First-principles data

We ran r2SCAN meta-GGA on the (100) face of tetragonal Mn2BaGe2 (space group I4/mmm) (4.0 Å thick film) and found that its magnetization M is 1.5 μ_B/atom.
When trigonal PbFe2Sr2BaO9 (space group P-3m1) is calculated with TM (remark: doubtful: it includes the strain energy of another functional's geometry), the enthalpy of formation is -2.0 eV per atom.
We ran optPBE-vdW on the (100) surface of Li2RuSnO6 (space group Pnn2) (9.8 Å film) and found that its magnetization M is 0.1 μ_B/atom.
We ran PET-MAD-S 1.6 (machine-learned potential) on cubic GaNbF6 (space group Fm-3m) and found that its enthalpy of formation is -2.9 eV per atom.
When the (100) face of orthorhombic In5Ir2Ba (space group Immm) (6.5 Å thick film) is calculated with DFT (PBEsol), the density of states N(E) averaged over approximately E_F ± 0.2 eV is 0.530 states/eV per atom.
We ran DFT-LDA on the (10-10) face of rhombohedral Ga3Ni4Mg (space group R-3m) (3.6 Å thick film) (remark: doubtful: it includes the strain energy of another functional's geometry) and found that its γ_surf is 1.8 J/m^2.
We ran HSE12s on a neutral Ni vacancy in AgNiPtO4 (space group Imma) (28-atom cell) and found that its net spin magnetisation per cell is 6 Bohr magnetons and its largest local spin magnetic moment μ_spin is 1.376 Bohr magnetons.
When Sb substituting for Te in Zn4Se3Te (space group Amm2) (1 in 4) is calculated with r2SCAN+D4 (remark: doubtful), the ΔE_sub is 1.7 eV.
We ran DFT (PBEsol) on tetragonal Sn2MoNb5 (space group P-4m2) and found that its density of states N(E) averaged over approximately E_F ± 0.4 eV is 1.019 states/eV per atom.
When hafnium at the scandium position in rhombohedral Al3MoSc2 (space group R-3m) (1/16 substitution) is calculated with GAM, the density of states N(E) averaged over approximately E_F ± 0.4 eV is 0.725 states/eV per atom.
When the (110) face of cubic Pt2YMg (space group Fm-3m) (4.7 Å thick film) is calculated with HSE06 hybrid DFT (remark: doubtful: it includes the strain energy of another functional's geometry), the γ_surf is 1.0 J/m^2.
When orthorhombic Zn7S5Se2 (space group Imm2) is calculated with HSE06 hybrid DFT, the lattice parameter a is 3.892 Å, the unit-cell parameter b is 27.25 Å and the c is 5.499 Å.
We ran r2SCAN+D3(BJ)-ATM on a neutral magnesium monovacancy (8-fold site) in tetragonal ZnCu5Mg4 (space group P4/mmm) (40-site supercell) and found that its density of states N(E) averaged over approximately E_F ± 0.4 eV is 0.289 states/eV per atom.
We ran PET-OMat-S (machine-learned potential) on Ti2VSn (space group P4/mmm) (remark: without LO-TO splitting) and found that its highest phonon wavenumber at q = 0 (without LO–TO splitting) is 262 cm^-1.
When the neutral phosphorus self-interstitial in orthorhombic AlIn2P3 (space group C222) (24-atom simulation cell, with respect to the elemental phases) is calculated with HSE06 hybrid DFT (remark: doubtful: it includes the strain energy of another functional's geometry), the E_f is 3.6 eV.
We ran HSE06 hybrid DFT on trigonal Zr6N6Te2S (space group P-31m) (remark: doubtful: the cell and its end members may not have kept one structure) and found that its alloy formation enthalpy from the P-3m1 parent compounds Zr2N2Te and Zr2N2S is 38.66 meV atom⁻¹.